DFT results

Crystal & Symmetry & System & Functional & Formation energy [eV per atom] & observed \\
\hline
AlOs(CN)5 & Imm2 & - & r2SCAN+rVV10 & -0.09 & - \\
CaHfS3 & Pnma & - & r2SCAN+rVV10 & -2.05 & - \\
BNH2 & R3m & - & r2SCAN & -0.63 & - \\
NaPt4In4 & R-3m & - & r2SCAN & -0.49 & - \\
AgB2 & P6/mmm & - & PBEsol & 0.52 & - \\
MgNH & P4/nmm & - & vdW-DF-cx & -0.65 & - \\
LiBiS2 & P-3m1 & - & r2SCAN+D4 & -0.85 & - \\
La2PdSb2 & P-6m2 & - & r2SCAN+rVV10 & -1.30 & - \\
KLuS2 & R-3m & - & HSE06 & -2.04 & - \\
BaBe2(PO4)2 & P-3 & - & r2SCAN & -2.93 & - \\
ZnThTeO6 & Pna21 & - & HSE06 & -2.10 & - \\
rhombohedral CdTiO3 & - & - & r2SCAN+rVV10 & -2.60 & formation enthalpy -1186.6 kJ/mol (hexagonal, 298 K) \\
Ti3Mo2Ga3H & P63/mcm & - & r2SCAN & -0.41 & - \\
Rb2KSbCl6 & Fm-3m & - & r2SCAN+rVV10 & -1.79 & - \\
bcc Al & - & - & r2SCAN & 0.11 & - \\
CaZn2Ge2 & I4/mmm & - & PBEsol & -0.35 & - \\
PdAl & P213 & - & r2SCAN & -0.93 & PdAl (phase not stated): formation enthalpy -185 kJ/mol, or -0.958 eV/atom \\
KSCl5 & P1 & - & r2SCAN & -0.78 & - \\
RbAuS & Cmcm & - & vdW-DF-cx & -0.76 & - \\
ZrSBr & Pmmn & - & PBE & -1.57 & - \\
defect chalcopyrite ZnIn2Se4 & - & - & r2SCAN+rVV10 & -0.74 & - \\
CaMgSbBr & P-3m1 & - & HSE06+D3 & -1.35 & - \\
Lu3In3GeF22 & R-3 & - & r2SCAN & -3.41 & - \\
TmPt4Al & P4/mmm & no spin & r2SCAN & -1.19 & - \\